Calculated properties

rhombohedral Sb$_2$Te$_3$ in R$\bar{3}$m, Pb atom occupying a Sb lattice site, -1% biaxial strain in the (0001) plane, 1/14 doping / PBE+D3(BJ) / lattice constant a 4.229 Å / unit-cell parameter c 30.52 Å / ⟨d⟩ from the doped site to its 6 NNs 3.179 Å / ΔV/V (per-atom volumes) -0.103 %
tetragonal CoSn$_2$ in I4/mcm, (101) facet, 10.2 Å thick layer / r²SCAN / N(E) within ~0.2 eV of E$_F$ 0.682 states/eV per atom
tetragonal Li$_2$Be$_2$GeS in P4mm, neutral Ge vacancy, pure-element reservoirs, 24-atom supercell / DFT-LDA (remark: doubtful: it includes the strain energy of another functional's geometry) / ΔE$_f$ 3.30 eV
trigonal Cd$_3$Se$_2$Te in P3m1, S atom occupying a Se lattice site (site 1 of 2), substitution level 1/18 / r²SCAN / ΔE$_{sub}$ -0.02 eV
tetragonal C in I4$_1$/amd, substitutional B, -1% equibiaxial strain parallel to (001), B doping level 3.12% / GGA-PBEsol / lattice constant a 2.490 Å / unit-cell parameter c 3.579 Å / ⟨d⟩ from the doped site to its 4 NNs 1.577 Å / ΔV/V (per-atom volumes) 0.563 %
c-Si, (111) facet, 9.5 Å layer with hydrogen surface passivation / GGA-PBE / calculated min. direct gap 1.742 eV; vs experiment: bulk Si (Fd-3m): smallest direct gap 3.34 eV (at zone centre)
PbF2 in P212121, (001) surface, 8.0 Å film / HSEsol / CBM depth below vacuum 1.72 eV
Ge$_3$N$_4$, film, in (0001) orientation,, approximately 8 Å thick, with Sb on the outermost N sites / RPBE / calculated min. direct gap 0.758 eV